{"formula": "Sr5MgSe4S2", "sg": "C2/m", "xc": "r2SCAN", "remark": "doubtful: the cell and its end members may not have kept one structure", "energy relative to the composition-weighted average of Sr5MgS6 and Sr5MgSe6 in their C2/m forms [meV atom⁻¹]": 7.071}
{"formula": "Sr5MgSe5S", "sg": "Cm", "xc": "PBEsol+D3(BJ)", "remark": "doubtful: it includes the strain energy of another functional's geometry", "energy relative to the composition-weighted average of Sr5MgS6 and Sr5MgSe6 in their C2/m forms [meV atom⁻¹]": 5.066}